Calculated properties

crystal	space group	functional	ΔHf [eV/atom]
Ba1 Ir2 Ni1	R3m	GGA-PBEsol	-0.1